| Compound | System | Functional | Remark | Barrier height from the separately adsorbed reactants [eV] |
|---|---|---|---|---|
| Langmuir–Hinshelwood step Zn(C2H5)2F* + MoOF3* → MoO(C2H5)F3* + Zn(C2H5)F* on Mo(110) | - | rev-vdW-DF2 | this method missed its lab check; a bond is so stretched that an adsorbate may be little more than its pieces; the barrier may be far too high, as the path may not begin at the reactant's lowest pose; only an estimate, as no saddle converged | 1.32 |
| surface reaction TiI4* + AlH3* → AlH3I* + TiI3* on the Al-terminated γ-TiAl(110) surface | - | r2SCAN+rVV10//rev-vdW-DF2 | the same calculation in rev-vdW-DF2 missed its lab check; the energy of spin polarization is rev-vdW-DF2's; an adsorbed state has a lower form, perhaps behind a barrier; only an estimate, as no saddle converged; the slab's lower magnetic state isn't used; further bonds break past the saddle; the top lies below the separated reactants or products | -0.09 |
| the reaction cyclo[C(CH2)CCCCHCH]* + O* → cyclo[C(CH)CCCCHCH]* + OH* on Ru(10-15) | - | rev-vdW-DF2 | this method missed its lab check | 1.54 |
| cyclo[C(O)CCHCH2CCHCHCH2](ads) + O(ads) → cyclo[C(O)CCHCHCCHCHCH2](ads) + OH(ads) on Rh(211) | - | r2SCAN+rVV10//rev-vdW-DF2 | the same calculation in rev-vdW-DF2 missed its lab check; the slab's lower magnetic state isn't used | 1.23 |
| AlH(CH3)2* + TiF4* -> AlH(CH3)2F* + TiF3* on Al-terminated Al3Ti (110) | - | r2SCAN+rVV10//rev-vdW-DF2 | the same calculation in rev-vdW-DF2 missed its lab check | 1.07 |
| reaction of TiCl2* with H* to form TiCl* and HCl* on Si-terminated C49-TiSi2(021) (cell with a < c < b) | - | optB88-vdW//rev-vdW-DF2 | the same calculation in rev-vdW-DF2 missed its lab check; only an estimate, as no saddle converged | 1.43 |
| reaction Ir(acac)3* + O* → Ir(CH3C(O)CC(CH3)O)(acac)2* + OH* on Ir(111) precovered with 5.0 O per nm² | 1.61 nm² cell, acac: acetylacetonate | rev-vdW-DF2 | this method missed its lab check on clean surfaces' barriers; the barrier may be too high, as the path starts above the reactants' lowest state | 0.93 |
| reaction AlH2* + CuCl* → AlH2Cl* + Cu* on Cu(111) | - | RPBE//rev-vdW-DF2 | the saddle is only one stage's, and another may be higher; a lower minimum lies just before the saddle; DFT didn't follow the whole path; the top lies below the separated reactants or products | -0.27 |
| RuCl4* + AlCl2* -> AlCl3* + RuCl3* on Al-terminated RuAl (100) | - | rev-vdW-DF2 | this method missed its lab check; the saddle is only one stage's, and another may be higher; DFT didn't follow the whole path | 0.28 |
| the reaction TiCl4* + SiCl3* → TiCl3* + SiCl4* on Si-terminated TiSi(210) (axes b < c < a) | - | r2SCAN+rVV10//rev-vdW-DF2 | the same calculation in rev-vdW-DF2 missed its lab check | 1.97 |
| reaction MoCl4* + Si* → MoCl3* + SiCl* on Si-terminated hexagonal MoSi2(10-11) | - | rev-vdW-DF2 | this method missed its lab check; the surface itself rearranges | 0.35 |
| reaction Mo((CH3)3CNH)((CH3)3CN)(NH2)* + H* → Mo((CH3)3CN)(NH2)* + (CH3)3CNH2* on Mo/N-terminated β-Mo2N(001) | - | r2SCAN+rVV10//rev-vdW-DF2 | the same calculation in rev-vdW-DF2 missed its lab check; the program warned about an electronic state; the saddle is only one stage's, and another may be higher; DFT didn't follow the whole path | 2.10 |